Computed values

Ba2Ir in P63mc by DFT-r2SCAN -> phonon-limited in-plane resistivity ρab at 300 K 102.0 μΩ·cm, ρc (phonon-limited, 300 K) 83.67 μΩ·cm, λe-ph 0.551, electron mean free path (EMFP) at 300 K 3.516 nm